When AuAlTe2 [No. 166] is calculated with PBEsol, the E_form is -0.14 eV atom⁻¹.
When YAgS2 [C2/m] is calculated with PET-OMAD-S (machine-learned potential), the mean atomic volume is 22.4 Å³/atom.
We ran r²SCAN on Pb6Se5 [No. 12] and found that its E_form is -0.52 eV atom⁻¹.
We ran HSE06+D3(BJ) on HgGaCl4 [No. 2] and found that its E_form is -1.13 eV atom⁻¹.
When SbSeI [No. 186] is calculated with rev-vdW-DF2, the lowest Γ-point phonon frequency excluding acoustic modes (imaginary reported as negative) is 19.63 cm^-1 and the κph(300 K) perpendicular to the c axis is 2.617 W m-1 K-1.
We ran HSE06 on Sc2In2YN5 [No. 12] and found that its calculated VBM–CBM gap is 2.51 eV.
We ran PBEsol on LiGeNO [No. 59] and found that its lowest Γ-point phonon frequency excluding acoustic modes (imaginary reported as negative) is 182.7 cm^-1.
When Cs2LiTlCl6 [Fm-3m] (+0.5% biaxial strain in the (001) plane) is calculated with HISS, the calculated VBM–CBM gap is 3.41 eV.